Calculated properties

| Compound | Space group | System | lab value | Functional | Calculated band gap E_g [eV] |
|---|---|---|---|---|---|
| Cd2KCsP2 | P-3m1, No. 164 | - | - | r2SCAN0 | 1.93 |
| Nb2Hf2N3 | Imm2, No. 44 | keeping the Hf2W2N3 lattice | - | HSE06 | 0.00 |
| AgCoCaGe2 | F222, No. 22 | - | - | r2SCAN | 0.00 |
| CsBeBrCl2 | Cc | -2.4% uniaxial strain along [100] | - | PBEsol | 5.07 |
| V2CuLiMg2O8 | Amm2, No. 38 | - | - | DD-r2SCANH | 3.38 |
| AlCuBe2Te4 | I-42m, No. 121 | P = 4.5 GPa | - | r2SCAN+SOC | 1.56 |
| CaO2 | C2/c | - | - | revTPSS | 3.29 |
| Au2Mn | I4/mmm, No. 139 | keeping the TiAu2 lattice | - | LDA | 0.00 |
| Ru3Zr2Si | R-3m, No. 166 | - | - | r2SCAN | 0.00 |
| CuRhTi | C2/c, No. 15 | - | - | SG4 | 0.00 |
| EuGe2-type BaSi2 | - | P = 2 GPa | BaSi2 (phase not stated) at ambient pressure: band gap 1.3 eV (indirect, approximate) | HSE03 | 0.00 |
| ordered Mg0.5Zn0.5Hf | P4mm, No. 99 | - | - | vdW-DF2 | 0.00 |